Computed values

Mg4AgGa5 (space group P4/mmm), (110) surface, 8.4 Å film by vdW-DF2 → density of states within about 0.2 eV of the Fermi level 0.429 states/eV per atom
B1 neptunium monotelluride (110) surface, 10.8 Å thick film by r2SCAN+SOC (remark: doubtful) → density of states within about 0.2 eV of the Fermi level 0.831 states/eV per atom
chromium monosilicide (space group P4/nmm) by r2SCAN+SOC → density of states within about 0.2 eV of the Fermi level 0.347 states/eV per atom
La6In2N (space group Fm-3m) by r2SCAN+SOC → density of states within about 0.2 eV of the Fermi level 0.746 states/eV per atom
Pd2Al (space group Pnma), (001) surface, 11.7 Å film by DFT (PBEsol) → density of states within about 0.2 eV of the Fermi level 0.414 states/eV per atom
Rh5Al, (101) film, about 11 Å thick ({331} on the underlying cubic axes), with Co for the outermost Rh by hybrid DFT (HSE06) → density of states within about 0.2 eV of the Fermi level 0.539 states/eV per atom, spin polarisation near the Fermi level -5.45 %, largest spin moment on one atom 2.412 μB
In2 Rh1 (10-10) surface (space group P-62m), 19.2 Å thick film by DFT (r2SCAN) → density of states within about 0.2 eV of the Fermi level 0.411 states/eV per atom
Ca1 Ge2 Mn1 Pd1 (100) surface (space group I-4m2), 4.1 Å thick film by DFT (r2SCAN) → density of states within about 0.2 eV of the Fermi level 0.482 states/eV per atom, largest spin moment on one atom 4.208 μB
Co2 Ga1 Ge1 (110) surface (space group Fm-3m), 6.1 Å thick film by HSE12s → density of states within about 0.2 eV of the Fermi level 0.267 states/eV per atom, spin polarisation near the Fermi level 0.72 %, largest spin moment on one atom 1.912 μB
Ge1 Sc1 Se3 (space group Cmc2$_{1}$) by DFT (LDA) → density of states within about 0.2 eV of the Fermi level 0.284 states/eV per atom
Au1 Hf1 Nb1 (100) surface (space group P4/nmm), 8.5 Å thick film by DFT (r2SCAN) (remark: doubtful: the average over energy may be far from the value at the Fermi level itself, and can even change the other way) → density of states within about 0.2 eV of the Fermi level 0.787 states/eV per atom
Pt1 U1 (001) surface (space group Cmcm), 9.9 Å thick film by DFT (PBEsol) → density of states within about 0.2 eV of the Fermi level 2.379 states/eV per atom, spin polarisation near the Fermi level 50.44 %, largest spin moment on one atom 1.672 μB
Ni8Sb (space group I4/mmm), (101) surface, 12.9 Å film by hybrid DFT (HSE06) → density of states within about 0.2 eV of the Fermi level 0.215 states/eV per atom, spin polarisation near the Fermi level -0.10 %, largest spin moment on one atom 1.080 μB
Ge1 Mn4 S8, thin (001)-oriented layer, film thickness ~14 Å, plane indexed on the ordered lattice by optB88-vdW → density of states within about 0.2 eV of the Fermi level 0.387 states/eV per atom, spin polarisation near the Fermi level 59.90 %, largest spin moment on one atom 1.422 μB
Au2 Ba3 Ge4, thin (001)-oriented layer, ≈9-Å-thick layer with the outermost Ba substituted by La, indices in the ordered crystal's lattice basis by HSE03 → density of states within about 0.2 eV of the Fermi level 0.645 states/eV per atom
Ca2CuGe2 (space group C2/m), (010) surface, 8.6 Å film by DFT (r2SCAN) → density of states within about 0.2 eV of the Fermi level 0.397 states/eV per atom
Hf1 In1 Se2 (11-20) surface (space group R3m), 3.6 Å thick film by DFT (PBEsol) → density of states within about 0.2 eV of the Fermi level 0.414 states/eV per atom
TaSn2 (space group P6422), (0001) surface, 12.3 Å film by HSEsol+SOC → density of states within about 0.2 eV of the Fermi level 0.510 states/eV per atom
Ti4WGe3 (space group I4/mcm), (101) surface, 9.0 Å film by DFT (PBEsol) → density of states within about 0.2 eV of the Fermi level 0.974 states/eV per atom
Pd5 Sc4 Zr1 (space group P4/mmm) by SG4 → density of states within about 0.2 eV of the Fermi level 0.790 states/eV per atom
Al2 Lu1 Ni1 (001) surface (space group Cmcm), 16.9 Å thick film by DFT (r2SCAN) → density of states within about 0.2 eV of the Fermi level 0.480 states/eV per atom
Sb5 Sc4 Ti1 (100) surface (space group I4/mmm), 8.1 Å thick film by WC → density of states within about 0.2 eV of the Fermi level 0.559 states/eV per atom
N1 Ti1 Zr1 (space group C2/m) by hybrid DFT (HSE06) → density of states within about 0.2 eV of the Fermi level 0.521 states/eV per atom
Fe3 Ni2 (100) surface (space group Pmna), 4.0 Å thick film by hybrid DFT (HSE06) (remark: doubtful: the cells may be in different spin or electronic states, so their differences needn't come from the stated change) → density of states within about 0.2 eV of the Fermi level 0.360 states/eV per atom, spin polarisation near the Fermi level -43.21 %, largest spin moment on one atom 3.197 μB